reaction Ru(Me-amd)2(CO)2* + O* → Ru(Me-amd)2(CO)* + CO2* on Ru(0001), Me-amd: N,N'-dimethylacetamidinate by r2SCAN+rVV10//rev-vdW-DF2 (remark: the same calculation in rev-vdW-DF2 missed its lab check; only an estimate, as no saddle converged) → activation barrier from the separately adsorbed reactants 1.30 eV
surface reaction MoOCl3(ads) + AlH3(ads) → AlH3Cl(ads) + MoOCl2(ads) on Mo(110) by optB88-vdW//rev-vdW-DF2 (remark: the same calculation in rev-vdW-DF2 missed its lab check; only an estimate, as no saddle converged; further bonds break past the saddle) → activation barrier from the separately adsorbed reactants 0.93 eV
surface step Rh(CH2CHCH2)* + O* → Rh(CH2CHCH)* + OH* on the (111) face of rhodium by optB88-vdW//rev-vdW-DF2 (remark: the same calculation in rev-vdW-DF2 missed its lab check) → activation barrier from the separately adsorbed reactants 1.40 eV